Calculated properties

the aqueous cleavage of the Y-O bond of Y(OH)F(H2O)-OY(OH)2(H2O) (a cluster model of Y2O3) by H2O2 (keeping its O-O bond), 3 further explicit waters, etchant at 1 mol/L, a path on which the metal first binds the new group | PBE0-D3(BJ)/SMD//B3LYP-D4 (remark: this method missed its lab check; the change with temperature is unreliable; the metal has fewer neighbors than in many solids, so may react far more easily than its film; the metal may hold too few waters; ωB97M-V's barriers on metals are below measured ones; forms with a further bridge, which can be much lower, were left out) | log10(k_Eyring/s⁻¹) per bond at 80 °C with 1 mol/L etchant: 8.5
the aqueous oxidation of the Si-Si bond of SiH2(OH)-SiH2F (a cluster model of silicon) by peracetic acid, 3 further explicit waters, etchant at 1 mol/L, multistep oxidation | PBE0-D3(BJ)/SMD//B3LYP-D4 (remark: this method missed its lab check; the change with temperature is unreliable) | log10(k_Eyring/s⁻¹) per bond at 80 °C with 1 mol/L etchant: 3.6
reaction [Al(OH)₃–NH₂]⁻(aq) + HF₂⁻(aq) (Al–N cleavage, cluster model of AlN in base), with 3 extra explicit water molecules and 1 M etchant, route where the new group first attaches to the metal | LC-ωPBE-D3(BJ)/SMD//B3LYP-D4 (remark: this method missed its lab check; the change with temperature is unreliable; continuum solvation is poor at so high a charge; the metal has fewer neighbors than in many solids, so may react far more easily than its film; the metal may hold too few waters; ωB97M-V's barriers on metals are below measured ones) | log10(k_Eyring/s⁻¹) per bond at 80 °C with 1 mol/L etchant: 10.5
aqueous silicon–hydrogen bond oxidation in the SiH(SiH₃)₂–H cluster model of Si with HO₂⁻ as the oxidant, 1 further explicit water, etchant at 1 mol/L, multistep oxidation | r²SCAN-D4/SMD//B3LYP-D4 (remark: this method missed its lab check; the change with temperature is unreliable; with so few waters the separated reactants lie too high, so the etchant seems too reactive) | log10(k_Eyring/s⁻¹) per bond at 80 °C with 1 mol/L etchant: 8.1
Si–O bond cleavage in SiF₃-OB(OH)₂ (a borosilicate glass cluster model) by HF₂⁻ in aqueous solution, 3 added explicit waters, c(etchant) = 1 mol/L, along the associative path | LC-ωPBE-D3(BJ)/SMD//B3LYP-D4 (remark: this method missed its lab check; the change with temperature is unreliable) | log10(k_Eyring/s⁻¹) per bond at 80 °C with 1 mol/L etchant: 8.1
hydrolytic Si–N scission mediated by aqueous H₂SO₄ in a Si(OH)₃-NHSiH₃ cluster representing silicon nitride, 3 more waters included explicitly, 1 mol dm⁻³ etchant with its components already associated, proceeds associatively | ωB97M-V/C-PCM//B3LYP-D4 (remark: this method missed its lab check; the change with temperature is unreliable; ωB97M-V's Si-N barriers are far below those from measured etch rates) | log10 k (Eyring, per bond, k in s⁻¹, 80 °C, 1 M preassociated etchant): 7.9 | log10 k (Eyring, per bond, k in s⁻¹, 160 °C, 1 M preassociated etchant): 6.9
rupture of the Si–N linkage of SiH(OH)₂–NHSiH₃ (a molecular model of silicon nitride) on reaction with the F⁻ ion in water, 3 added explicit waters, c(etchant) = 1 mol/L, along the associative path | ωB97M-V/C-PCM//B3LYP-D4 (remark: this method missed its lab check; the change with temperature is unreliable; ωB97M-V's Si-N barriers are far below those from measured etch rates) | log10(k_Eyring/s⁻¹) per bond at 80 °C with 1 mol/L etchant: 2.3
aqueous SiH(SiH₃)₂–Cl + F⁻ reaction (Si–Cl scission, cluster model of Si after halogen etching), 3 added explicit waters, c(etchant) = 1 mol/L, along the associative path | PBE0-D3(BJ)/SMD//B3LYP-D4 (remark: this method missed its lab check; the change with temperature is unreliable; rough, as its top isn't a saddle) | log10(k_Eyring/s⁻¹) per bond at 80 °C with 1 mol/L etchant: 5.8
aqueous Si(OSiH₃)(OH)₂-OSiH₃ + HCl reaction (Si–O cleavage, SiO₂ cluster model), 3 more waters included explicitly, 1 mol dm⁻³ etchant with its components already associated, proceeds associatively | PBE0-D3(BJ)/SMD//B3LYP-D4 (remark: this method missed its lab check; the change with temperature is unreliable) | log10 k (Eyring, per bond, k in s⁻¹, 80 °C, 1 M preassociated etchant): -2.4
the aqueous cleavage of the Si-Si bond of Si(SiH3)2(OH)-SiH3 (a cluster model of silicon) by F⁻, 4 further explicit waters, etchant at 1 mol/L, associative path | ωB97M-V/C-PCM//B3LYP-D4 (remark: this method missed its lab check; the change with temperature is unreliable) | log10(k_Eyring/s⁻¹) per bond at 80 °C with 1 mol/L etchant: 2.7
the aqueous oxidation of the Si-Si bond of Si(SiH3)(OH)F-SiH3 (a cluster model of silicon) by HO2⁻, 3 further explicit waters, etchant at 1 mol/L, multistep oxidation | DLPNO-CCSD(T)/CBS//B3LYP-D4 plus ωB97M-V/SMD solvation (remark: this method missed its lab check; the change with temperature is unreliable) | log10(k_Eyring/s⁻¹) per bond at 80 °C with 1 mol/L etchant: 5.1
aqueous cleavage of the Ge-Si bond of Ge(OSiH3)2(SiH3)-SiH3 (a cluster model of SiGe under its native oxide) by water, adduct-free direct route in pure H₂O, 3 explicit waters in addition to the reactants | LC-ωPBE-D3(BJ)/SMD//B3LYP-D4 (remark: this method missed its lab check; the change with temperature is unreliable; ωB97M-V's barriers for Ge and SiGe are far above those from measured etch rates) | log₁₀(k_TST/s⁻¹) per bond (pure H₂O, 80 °C): -13.2 | log₁₀(k_TST/s⁻¹) per bond (pure H₂O, 160 °C): -10.0
aqueous-phase scission of the yttrium–oxygen bond in Y(OH)F(H₂O)-OY(OH)₂(H₂O) (a molecular model for Y₂O₃) by the HF₂⁻ ion, with 3 extra explicit water molecules and 1 M etchant, route where the new group first attaches to the metal | LC-ωPBE-D3(BJ)/SMD//B3LYP-D4 (remark: this method missed its lab check; the change with temperature is unreliable; rough, as its top isn't a saddle; the metal has fewer neighbors than in many solids, so may react far more easily than its film; the metal may hold too few waters; ωB97M-V's barriers on metals are below measured ones; forms with a further bridge, which can be much lower, were left out) | log10(k_Eyring/s⁻¹) per bond at 80 °C with 1 mol/L etchant: 6.9
aqueous cleavage of the Si-O bond of Si(OH)3-OCH3 (a cluster model of deposited SiO2) by HF with H3O⁺, 3 more waters included explicitly, 1 mol dm⁻³ etchant with its components already associated, proceeds associatively | ωB97M-V/C-PCM//B3LYP-D4 (remark: this method missed its lab check; the change with temperature is unreliable) | log10 k (Eyring, per bond, k in s⁻¹, 80 °C, 1 M preassociated etchant): 2.1
rupture of the Si–N linkage of Si(NHSiH₃)₃–NH₂ (a molecular model of silicon nitride) on reaction with the F⁻ ion in water, 3 added explicit waters, c(etchant) = 1 mol/L, along the associative path | ωB97M-V/C-PCM//B3LYP-D4 (remark: this method missed its lab check; the change with temperature is unreliable; ωB97M-V's Si-N barriers are far below those from measured etch rates) | log10(k_Eyring/s⁻¹) per bond at 80 °C with 1 mol/L etchant: 1.8
aqueous-phase Si–Br cleavage through HF attack on a Si(SiH₃)₃–Br cluster representing silicon after halogen etching, 1 further explicit water, etchant at 1 mol/L, associative path | PBE0-D3(BJ)/SMD//B3LYP-D4 (remark: this method missed its lab check; the change with temperature is unreliable; rough, as its top isn't a saddle) | log10(k_Eyring/s⁻¹) per bond at 80 °C with 1 mol/L etchant: -2.5
aqueous oxidation of the Ge-Ge bond of GeH2(GeH3)-GeH3 (a cluster model of germanium) by peracetic acid with HF, 3 additional explicit water molecules, 1 M preassociated etchant, single-step oxidation | r²SCAN-D4/SMD//B3LYP-D4 (remark: this method missed its lab check; the change with temperature is unreliable; B3LYP-D4 and ωB97M-V disagree, so the saddle may be misplaced; ωB97M-V's barriers for Ge and SiGe are far above those from measured etch rates) | log10 k (Eyring, per bond, k in s⁻¹, 80 °C, 1 M preassociated etchant): -1.6
oxidation of the Si–Si bond in the silicon cluster model SiH(SiH₃)F–SiH₃ by aqueous peracetic acid, stepwise oxidation mechanism, 3 additional explicit waters, etchant concentration 1 mol/L | LC-ωPBE-D3(BJ)/SMD//B3LYP-D4 (remark: this method missed its lab check; the change with temperature is unreliable) | log10(k_Eyring/s⁻¹) per bond at 80 °C with 1 mol/L etchant: -2.6
aqueous cleavage of the Si-O bond of Si(CH3)3-OSiH3 (a cluster model of a low-k organosilicate) by water (helped by NH4⁺), 3 extra explicit H2O, [etchant] = 1 M, direct route, no adduct | LC-ωPBE-D3(BJ)/SMD//B3LYP-D4 (remark: this method missed its lab check; the change with temperature is unreliable) | log10(k_Eyring/s⁻¹) per bond at 80 °C with 1 mol/L etchant: -6.8
rupture of the silicon–carbon bond of the low-k organosilicate model compound SiF₃-CH₃ by H₃PO₄ in an aqueous medium, 3 added explicit waters, c(etchant) = 1 mol/L, along the associative path | LC-ωPBE-D3(BJ)/SMD//B3LYP-D4 (remark: this method missed its lab check; the change with temperature is unreliable) | log10(k_Eyring/s⁻¹) per bond at 80 °C with 1 mol/L etchant: -12.3 | log10(k_Eyring/s⁻¹) per bond at 160 °C with 1 mol/L etchant: -9.6
Si-O hydrolysis step in acidic wet etching of SiO₂ (modeled by the Si(OH)F₂-OSi(OH)₃ cluster) with aqueous H₃O⁺, 3 added explicit waters, c(etchant) = 1 mol/L, along the associative path | LC-ωPBE-D3(BJ)/SMD//B3LYP-D4 (remark: this method missed its lab check; the change with temperature is unreliable; probably too high, as the hydronium must stay beside the bond) | log10(k_Eyring/s⁻¹) per bond at 80 °C with 1 mol/L etchant: 0.1 | log10(k_Eyring/s⁻¹) per bond at 160 °C with 1 mol/L etchant: 0.4
reaction in water of the OH⁻ anion with the silicon nitride model compound Si(NH₂)₃-NHSiF₃ to break the Si–N bond, 3 added explicit waters, c(etchant) = 1 mol/L, along the associative path | ωB97M-V/C-PCM//B3LYP-D4 (remark: this method missed its lab check; the change with temperature is unreliable; ωB97M-V's Si-N barriers are far below those from measured etch rates) | log10(k_Eyring/s⁻¹) per bond at 80 °C with 1 mol/L etchant: 0.4
aqueous-phase scission of the silicon–oxygen bond in SiF₃-OSi(OH)₃ (a molecular model for SiO₂) by the OH⁻ ion, 3 added explicit waters, c(etchant) = 1 mol/L, along the associative path | LC-ωPBE-D3(BJ)/SMD//B3LYP-D4 (remark: this method missed its lab check; the change with temperature is unreliable) | log10(k_Eyring/s⁻¹) per bond at 80 °C with 1 mol/L etchant: 2.9
Ge–Si bond cleavage in Ge(SiH₃)(OH)₂-SiH₃ (SiGe cluster model) by OH⁻ and N(CH₃)₄⁺ in aqueous solution, 3 more waters included explicitly, 1 mol dm⁻³ etchant with its components already associated, proceeds associatively | r²SCAN-D4/SMD//B3LYP-D4 (remark: this method missed its lab check; the change with temperature is unreliable; ωB97M-V's barriers for Ge and SiGe are far above those from measured etch rates) | log10 k (Eyring, per bond, k in s⁻¹, 80 °C, 1 M preassociated etchant): 1.4
the aqueous cleavage of the Si-Si bond of Si(OH)-Si across the dimer of a nine-atom cage cut from Si(100) and capped with H (a cluster model of silicon) by HF, 3 further explicit waters, etchant at 1 mol/L, associative path | LC-ωPBE-D3(BJ)/SMD//B3LYP-D4 (remark: this method missed its lab check; the change with temperature is unreliable) | log10(k_Eyring/s⁻¹) per bond at 80 °C with 1 mol/L etchant: 0.0
Hf-N scission by H₃PO₄ at an oxidized Hf nitride surface (aqueous, cluster model Hf(OH)₃-NHHf(OH)₃), with 3 extra explicit water molecules and 1 M etchant, route where the new group first attaches to the metal | r²SCAN-D4/SMD//B3LYP-D4 (remark: this method missed its lab check; the change with temperature is unreliable; rough, as its top isn't a saddle; the metal has fewer neighbors than in many solids, so may react far more easily than its film; the metal may hold too few waters; ωB97M-V's barriers on metals are below measured ones; forms with a further bridge, which can be much lower, were left out) | log10(k_Eyring/s⁻¹) per bond at 80 °C with 1 mol/L etchant: 3.2 | log10(k_Eyring/s⁻¹) per bond at 160 °C with 1 mol/L etchant: 5.0
hydrolytic Si–N scission mediated by aqueous H₃PO₄ in a Si(OH)₃-NHSi(OH)₃ cluster representing silicon nitride, 3 added explicit waters, c(etchant) = 1 mol/L, along the associative path | PBE0-D3(BJ)/SMD//B3LYP-D4 (remark: this method missed its lab check; the change with temperature is unreliable; ωB97M-V's Si-N barriers are far below those from measured etch rates) | log10(k_Eyring/s⁻¹) per bond at 80 °C with 1 mol/L etchant: 4.5 | log10(k_Eyring/s⁻¹) per bond at 160 °C with 1 mol/L etchant: 3.8
aqueous Si(OH)₂F-OSi(OH)₃ + HF reaction (Si–O cleavage, SiO₂ cluster model), 3 added explicit waters, c(etchant) = 1 mol/L, along the associative path | DLPNO-CCSD(T)/CBS//B3LYP-D4 plus ωB97M-V/SMD solvation (remark: this method missed its lab check; the change with temperature is unreliable) | log10(k_Eyring/s⁻¹) per bond at 80 °C with 1 mol/L etchant: 4.0
aqueous cleavage of the Si-O bond of Si(OH)3-OCH3 (a cluster model of deposited SiO2) by F⁻, 3 added explicit waters, c(etchant) = 1 mol/L, along the associative path | PBE0-D3(BJ)/SMD//B3LYP-D4 (remark: this method missed its lab check; the change with temperature is unreliable) | log10(k_Eyring/s⁻¹) per bond at 80 °C with 1 mol/L etchant: 0.9
aqueous-phase scission of the silicon–oxygen bond in Si(OH)₃-OSiH₃ (a molecular model for SiO₂) by the HF₂⁻ ion, 1 further explicit water, etchant at 1 mol/L, associative path | r²SCAN-D4/SMD//B3LYP-D4 (remark: this method missed its lab check; the change with temperature is unreliable; with so few waters the separated reactants lie too high, so the etchant seems too reactive) | log10(k_Eyring/s⁻¹) per bond at 80 °C with 1 mol/L etchant: 6.2
aqueous-phase scission of the silicon–germanium bond in Si(GeH₃)(OH)₂-GeH₃ (a molecular model for SiGe) by the NH₂O⁻ ion, 3 added explicit waters, c(etchant) = 1 mol/L, along the associative path | r²SCAN-D4/SMD//B3LYP-D4 (remark: this method missed its lab check; the change with temperature is unreliable; ωB97M-V's barriers for Ge and SiGe are far above those from measured etch rates) | log10(k_Eyring/s⁻¹) per bond at 80 °C with 1 mol/L etchant: 6.6
aqueous oxidation of the Ge-Ge bond of GeH2(GeH3)-GeH3 (a cluster model of germanium) by H2O2 with NH3, 3 additional explicit water molecules, 1 M preassociated etchant, single-step oxidation | PBE0-D3(BJ)/SMD//B3LYP-D4 (remark: this method missed its lab check; the change with temperature is unreliable; ωB97M-V's barriers for Ge and SiGe are far above those from measured etch rates) | log10 k (Eyring, per bond, k in s⁻¹, 80 °C, 1 M preassociated etchant): -8.4